Computed values

| compound | case | functional | result |
|---|---|---|---|
| germanium monosulfide (GeS) | 2D slab, in-plane ε_xx = ε_yy = +1.5% | DFT-PBE | mean nearest-neighbour (NN) spacing 2.420 Å; thickness d from the bottommost to the topmost atom 2.555 Å; shortest Ge nearest-neighbour distance 2.420 Å; longest Ge–X distance (X = first-shell neighbor) 2.482 Å |
| Sb2SeTe2 | sheet | DFT-PBE | lattice constant a 4.231 Å; mean nearest-neighbour (NN) spacing 2.975 Å; thickness d from the bottommost to the topmost atom 7.286 Å; shortest Se nearest-neighbour distance 2.839 Å; longest Se–X distance (X = first-shell neighbor) 2.839 Å |